[DFT-r2SCAN] V3Nb3Ge2Si (#189), ferromagnetic (0001) planes stacked antiferromagnetically: computed E_gap = 0.00 eV
[DFT-HSE06] Fe3CuSi4 (#146) (remark: doubtful): formation energy per atom = 0.03 eV per atom